DFT results

Formula	Symmetry	System	Functional	Remark	Result
gaseous Ir(C5Me5)(CO)	-	name: carbonyl(pentamethylcyclopentadienyl)iridium	ωB97X-D3(BJ)	a ground state's spin is unsure	E_ZPE 6.307 eV
amorphous InGaZnO4 of low density (5.53 g/cm³)	-	O atom (bonded to 1 In and 2 Ga at 1.82 to 2.20 Å), defect-free, quenched sample 1	r2SCAN	such values missed their lab check; a learned potential made the glass	C_Q(¹⁷O) 6.33 MHz; EFG asymmetry parameter η 0.73
GaN	P63mc	Sn on N's site at the prismatic stacking fault on (11-20), with a shift of 1/2[1-101], charge -1	HSE06 on r2SCAN geometries	not checked against measurements	ΔE_seg (site adjacent to the fault plane, nearest position, negative = segregation favored) -1.331 eV
BF adsorbed on Mo(110) with an B precoverage of 23.2 nm⁻²	-	cell cross-section 1.12 nm^2	rev-vdW-DF2	-	net Bader charge of the adsorbate 0.34 e; adsorbate-induced work function change 0.06 eV; harmonic ν_max of the adsorbate 1138 cm-1
elementary step CoH(PF3)* + * → Co(PF3)* + H* on Co(0001)	-	-	RPBE//rev-vdW-DF2	a ligand is bound by another atom than usual	forward activation barrier from the adsorbed reactant 0.09 eV
adsorbate-free Ir (111) facet	-	Ti atom (in I2Ti; bonded to 2 I, and to 4 Ir of the surface) of reacted TiI4 (split into I2Ti (on Ir) and 2 × I (on Ir)), 0.98 nm⁻² coverage	r2SCAN ΔSCF on r2SCAN+rVV10 geometries	its lab check passed, but had no case like this; its calibration, in a metal, may not carry over; other products may be lower; less sure for a transition metal in a compound	Ti 2p3/2 core-level binding energy relative to EF (calibrated against one experimental peak) 454.42 eV
iridium monosilicide (IrSi)	No. 62	(102) facet, outer planes as cut: Ir/Si/Si/Ir at depths of 0.0/0.1/0.4/0.5 Å, axes: 5.6 × 3.3 × 6.3 Å	optB88-vdW//rev-vdW-DF2	not checked against measurements	specific surface energy 2.4 J/m2
(Y, F)-codoped Pbcn HfO2 with 3.12% of the cations replaced by Y and 1.56% of the anions by F	-	relaxed lattice parameters and positions (zero stress), one Hf31YO63F SQS, no configurational averaging	r2SCAN+rVV10	not checked against measurements	relative energy with respect to the ferroelectric Pca2_1 phase 72.5 meV per formula unit
YCo2B2	No. 139	-	r2SCAN + SOC	not checked against measurements	electron-phonon coupling strength λ 0.231; a-axis transport EPC constant 0.231; transport electron-phonon coupling strength λtr for current along c 0.257; ω_log 32.4 meV
adsorbate-free Rh (111) facet	-	surface Rh atom (bonded to 9 Rh, and to Mo of the adsorbate; 0.1 Å above the adsorbate-free surface's top heavy atom) beside the adsorbed product of the step MoF6 → MoF5* + F*, 1.01 nm⁻² coverage	r2SCAN on r2SCAN+rVV10 geometries	the product may have lower forms	net Bader charge of the rhodium atom in the ground state -0.16 e; net Bader charge of the core-ionized rhodium atom, core-hole charge included -0.27 e
amorphous MoO3 with 4.1 OH per nm² (a model of molybdenum's native oxide)	-	reaction O-[C3H9Si]* + MoO2Cl2 → O-MoOCl2(O[C3H9Si])* at a full inhibitor layer of (dimethylamino)trimethylsilane (bound by SiMe3(NMe2) + H* → SiC3H9* + C2H7N; 2.7 per nm²), less one molecule per cell,, 1.46 nm² cell	ωB97M-V//r2SCAN+rVV10	not checked against measurements; from a constrained structure, not a true saddle; one patch of a glass that a learned potential made	energy of the transition state with respect to the separated reactants 1.47 eV; reaction barrier from the adsorbed state 2.43 eV
thermal ALD of MoSi2 on Si-terminated tetragonal MoSi2(112) from Mo(N(CH3)2)4, then SiH4	-	doses: 10 Pa for 2 s then 100 Pa for 10 s, with 5 s purges	a mean-field microkinetic model on r2SCAN+rVV10//rev-vdW-DF2 (worse than guessing on published processes)	this model missed its lab check; growth from the precursor alone may be false; the model has no sink for the precursor's carbon, so any that stays limits growth; no growth of MoSi2, with solid Si3N4 favoured; that may be false, as this functional puts deposition too far uphill	net Mo GPC at 100 °C 0.00 atoms/nm²; net Si GPC at 100 °C 0.00 atoms/nm²